Calculated properties

Task: estimate the HSE06 result for FNiO2 (space group C2221, orthorhombic).
Answer: sizes of the largest moments within atomic spheres (Ni) 1.55 μB and sizes of the largest moments within atomic spheres (O) 0.24 μB

Q: What does HSE06 give for S3SbTi (space group Pnma, orthorhombic)?
A: The sizes of the largest moments within atomic spheres (Ti) is 0.74 μB.